DFT results

1. thortveitite-type In2Si2O7, Zn(i) center: r²SCAN, against HSE06's band edges distance of the deepest charge transition level from the closer band edge 1.25 eV
2. tetragonal BaTiO3 [P4mm, tetragonal], Zn(Ti) center: r²SCAN, against HSE06's band edges distance of the deepest charge transition level from the closer band edge 0.40 eV
3. LuTa3O9 [P21/m, monoclinic], Be(i) center: r²SCAN, against HSE06's band edges distance of the deepest charge transition level from the closer band edge 0.30 eV
4. ordered Mg0.5Zn0.5Te [P-4m2, tetragonal], Li(Mg) center: r²SCAN+rVV10, against HSE06's band edges distance of the deepest charge transition level from the closer band edge 0.33 eV, acceptor level above the VBM 0.33 eV
5. CuGa3As2Te2 [P-4m2, tetragonal], Zn(i) center: r²SCAN+rVV10, against HSE06's band edges distance of the deepest charge transition level from the closer band edge 0.26 eV
6. Ag2MgGeO4 [I-4], interstitial Fe: r²SCAN, against HSE06's band edges distance of the deepest charge transition level from the closer band edge 0.43 eV
7. TbSb3S6 [P21/m], interstitial H: r²SCAN+rVV10, against HSE06's band edges (remark: 4f levels left out) distance of the deepest charge transition level from the closer band edge 0.53 eV, donor ionization energy 0.53 eV, acceptor level above the VBM 0.99 eV
8. Cu4Sn7S16 [R3m, rhombohedral], Al(i) center: r²SCAN, against HSE06's band edges distance of the deepest charge transition level from the closer band edge 0.21 eV
9. ordered Ga1.5Al0.5O3 [P-1, triclinic], Ag(i) center: r²SCAN, against HSE06's band edges distance of the deepest charge transition level from the closer band edge 0.95 eV
10. BiAsTe3 [P21/m, monoclinic], N(Te) center: a hydrogen-like model (on r²SCAN+rVV10's band mass) (remark: a hydrogen-like estimate) distance of the deepest charge transition level from the closer band edge 0.00 eV, E_A − E_V for N 0.00 eV
11. CuAu-ordered In0.5Ga0.5Sb, Zn(Ga) center: a hydrogen-like model (on r²SCAN+rVV10's band mass) (remark: a hydrogen-like estimate) distance of the deepest charge transition level from the closer band edge 0.02 eV, E_A − E_V for Zn 0.02 eV
12. wurtzite InSb [P63mc, hexagonal], H(i) center: a hydrogen-like model (on r²SCAN+rVV10's band mass) (remark: a hydrogen-like estimate) distance of the deepest charge transition level from the closer band edge 0.00 eV, donor ionization energy 0.00 eV
13. ilmenite-type CuVO3 [R-3, rhombohedral], In(V) center: r²SCAN, against HSE06's band edges distance of the deepest charge transition level from the closer band edge 0.31 eV
14. YTa3N6 [P21/m, monoclinic], Se(i) center: r²SCAN, against HSE06's band edges distance of the deepest charge transition level from the closer band edge 0.48 eV
15. Hf(CN2)2 [Pbcn, orthorhombic], B(C) center: r²SCAN, against HSE06's band edges distance of the deepest charge transition level from the closer band edge 1.08 eV, acceptor level above the VBM 1.08 eV, defect capture barrier E_b (classical) 1.49 eV, photon energy at the acceptor emission maximum 2.06 eV
16. CdInPS [R3m, rhombohedral], Na(Cd) center: r²SCAN+rVV10, against HSE06's band edges distance of the deepest charge transition level from the closer band edge 0.36 eV, acceptor level above the VBM 0.36 eV, defect capture barrier E_b (classical) 0.28 eV, photon energy at the acceptor emission maximum 0.74 eV